Within r2SCAN+rVV10, a neutral tellurium-site vacancy (site 1 of 3) in trigonal TaZrSeTe3 (P3m1, #156) (periodic cell with 24 atoms) is found to have a density of states N(E) averaged over approximately EF ± 0.4 eV of 0.336 states/eV per atom. A neutral platinum-site vacancy (site 2 of 4) in tetragonal hafnium platinum antimonide Hf2Pt9Sb (P4/mmm, #123) (periodic cell with 24 atoms) was studied in LDA, where its density of states N(E) averaged over approximately EF ± 0.4 eV equals 0.423 states/eV per atom. Within r2SCAN+SOC, orthorhombic platinum tin telluride PtSnTe (Pca21, #29) (remark: doubtful: the average over energy may be far from the value at the Fermi level itself, and can even change the other way) is found to have a density of states N(E) averaged over approximately EF ± 0.4 eV of 0.115 states/eV per atom. Within r2SCAN+rVV10, a neutral titanium-site vacancy in cubic Ti2WNi intermetallic (Fm-3m, #225) (periodic cell with 32 atoms) is found to have a density of states N(E) averaged over approximately EF ± 0.4 eV of 0.790 states/eV per atom. triclinic Co6Ni5 intermetallic (P-1, #2) was studied in HSE06, where its density of states N(E) averaged over approximately EF ± 0.4 eV equals 0.264 states/eV per atom, its spin polarisation in the vicinity of the Fermi level equals -26.38 % and its largest atomic spin magnetic moment equals 2.118 Bohr magnetons. A neutral platinum-site vacancy (next to 4 Nb and 8 Pt) in tetragonal NbPt6Sn intermetallic (P4/mmm, #123) (periodic cell with 32 atoms) was studied in HSEsol, where its density of states N(E) averaged over approximately EF ± 0.4 eV equals 0.382 states/eV per atom. rhombohedral zirconium titanium nitride ZrTi4N2 (R-3m, #166) was studied in PBEsol, where its density of states N(E) averaged over approximately EF ± 0.4 eV equals 0.901 states/eV per atom. Within PBEsol, tetragonal ordered Ta0.5Nb0.5Ni4Al (P-4m2, #115) is found to have a density of states N(E) averaged over approximately EF ± 0.4 eV of 0.852 states/eV per atom and an excess enthalpy over a mechanical mixture of F-43m NbNi4Al and F-43m TaNi4Al of -0.291 meV per atom. A neutral germanium antisite on the silicon site in orthorhombic ordered Sn0.375Si0.125Ge0.5 (Amm2, #38) (periodic cell with 32 atoms) was studied in LDA, where its density of states N(E) averaged over approximately EF ± 0.4 eV equals 0.101 states/eV per atom. Within TASK, hexagonal BaNi4Ga6 intermetallic (P-6m2, #187) is found to have a density of states N(E) averaged over approximately EF ± 0.4 eV of 0.366 states/eV per atom. YScPd (Pnma) was studied in WC, where its density of states N(E) averaged over approximately EF ± 0.4 eV equals 1.095 states/eV per atom. Within r2SCAN, Ba5Pd2Au (Fmmm) is found to have a density of states N(E) averaged over approximately EF ± 0.4 eV of 0.721 states/eV per atom.